Relaxed structures from a DFT study of these cases:
- cleavage on the (110) plane of TiO2 (I41/amd); anatase structure
- the (110) surface of TiO2 (I41/amd); anatase structure, cut between atomic planes 1.34 Å apart, with Ti and O outermost on both sides

They can include metastable forms, forms that only their symmetry keeps from distorting, and reference structures, such as a clean host or a free molecule. Many lattices were held, and may come from another functional. Learned potentials proposed many of the starting structures, and made any amorphous part.

A slab (24 O and 12 Ti atoms), relaxed in r2SCAN with the first 12 atoms held:
36
Lattice="5.3417 0 0 2.6709 4.7913 0 0 0 27.2" pbc="T T F"
Ti 2.671 0 11.592
O 2.671 1.986 11.592
O 5.342 2.806 11.592
O 4.006 0.41 12.927
Ti 4.006 2.396 12.927
O 4.006 4.381 12.927
Ti 0 0 14.263
O 5.342 1.986 14.263
O 2.671 2.806 14.263
O 1.335 0.41 15.598
Ti 1.335 2.396 15.598
O 6.677 4.381 15.598
O 2.767 1.795 6.106
O 5.245 2.997 6.106
Ti 2.671 0 6.536
Ti 4.006 2.396 7.347
O 4.058 0.349 7.597
O 3.954 4.442 7.597
O 5.352 1.975 8.869
O 2.66 2.816 8.869
Ti 0 0 9.024
Ti 1.335 2.396 10.187
O 1.344 0.407 10.256
O 6.669 4.385 10.256
O 2.663 1.989 16.933
O 5.35 2.802 16.933
Ti 2.671 0 17.002
Ti 4.006 2.396 18.165
O 3.996 0.42 18.321
O 4.017 4.371 18.321
O 5.29 2.047 19.592
O 2.723 2.745 19.592
Ti 0 0 19.843
Ti 1.335 2.396 20.653
O 1.239 0.601 21.084
O 6.773 4.19 21.084

A slab (24 O and 12 Ti atoms), relaxed in r2SCAN with the first 12 atoms held:
36
Lattice="5.3417 0 0 2.6709 4.7913 0 0 0 29.9" pbc="T T F"
Ti 2.671 0 12.927
O 2.671 1.986 12.927
O 5.342 2.806 12.927
O 4.006 0.41 14.263
Ti 4.006 2.396 14.263
O 4.006 4.381 14.263
Ti 0 0 15.598
O 5.342 1.986 15.598
O 2.671 2.806 15.598
O 1.335 0.41 16.933
Ti 1.335 2.396 16.933
O 6.677 4.381 16.933
Ti 1.335 2.396 6.498
O 2.71 2.303 7.388
O 5.302 2.489 7.388
O 4.079 0.498 8.857
O 3.934 4.293 8.857
Ti 4.006 2.396 9.098
Ti 0 0 10.105
O 5.376 2.052 10.253
O 2.637 2.739 10.253
O 1.337 0.418 11.588
Ti 1.335 2.396 11.648
O 6.676 4.373 11.588
Ti 2.671 0 18.213
O 2.67 1.978 18.272
O 5.343 2.814 18.272
O 3.973 0.344 19.608
O 4.04 4.448 19.608
Ti 4.006 2.396 19.755
Ti 0 0 20.762
O 5.269 1.898 21.003
O 2.743 2.894 21.003
O 1.296 0.093 22.473
O 6.717 4.698 22.473
Ti 2.671 0 23.363

A slab (24 O and 12 Ti atoms), relaxed in r2SCAN with the first 12 atoms held:
36
Lattice="5.3417 0 0 2.6709 4.7913 0 0 0 27.2" pbc="T T F"
Ti 2.671 0.002 11.592
O 2.671 1.987 11.592
O 5.342 2.807 11.592
O 4.006 0.412 12.927
Ti 4.006 2.397 12.927
O 4.006 4.383 12.927
Ti 5.342 0.002 14.263
O 5.342 1.987 14.263
O 2.671 2.807 14.263
O 1.335 0.412 15.598
Ti 6.677 2.397 15.598
O 6.677 4.383 15.598
O 2.937 1.81 6.01
O 5.376 3.072 6.273
Ti 2.614 0.068 6.587
Ti 3.98 2.453 7.373
O 3.715 4.518 7.402
O 3.799 0.457 7.859
O 5.371 2.021 8.879
O 2.672 2.874 8.862
Ti 5.318 0.053 9.019
O 1.399 0.411 10.19
Ti 1.353 2.418 10.196
O 6.741 4.384 10.341
O 5.277 2.806 16.849
O 2.607 1.988 17
Ti 5.324 4.773 16.994
Ti 4.029 2.346 18.171
O 3.976 0.378 18.311
O 4.005 4.316 18.328
O 5.549 1.942 19.331
O 2.962 2.673 19.788
Ti 2.696 4.738 19.817
Ti 1.392 2.331 20.603
O 6.643 4.118 20.917
O 1.068 0.589 21.18

A slab (24 O and 12 Ti atoms), relaxed in r2SCAN with the first 12 atoms held:
36
Lattice="5.3417 0 0 2.6709 4.7913 0 0 0 27.2" pbc="T T F"
Ti 2.671 0 11.592
O 2.671 1.986 11.592
O 5.342 2.806 11.592
O 4.006 0.41 12.927
Ti 4.006 2.396 12.927
O 4.006 4.381 12.927
Ti 0 0 14.263
O 5.342 1.986 14.263
O 2.671 2.806 14.263
O 1.335 0.41 15.598
Ti 1.335 2.396 15.598
O 6.677 4.381 15.598
O 3.981 2.376 6.41
O 6.65 2.424 6.373
Ti 2.624 1.625 7.321
Ti 5.309 3.174 7.323
O 4.092 4.762 7.608
O 3.858 0.039 7.651
Ti 5.314 0.01 8.782
O 5.367 2.047 8.821
O 2.623 2.749 8.817
O 1.312 0.438 10.284
Ti 1.336 2.391 10.322
O 6.711 4.358 10.301
Ti 2.672 0.012 16.867
O 2.697 1.959 16.902
O 5.31 2.83 16.893
O 3.992 0.356 18.366
Ti 4.045 2.388 18.409
O 4.064 4.447 18.375
O 5.49 2.364 19.549
O 2.585 2.432 19.572
Ti 1.388 0.778 19.871
Ti 6.716 4.021 19.865
O 0.032 0.019 20.78
O 5.376 4.774 20.817
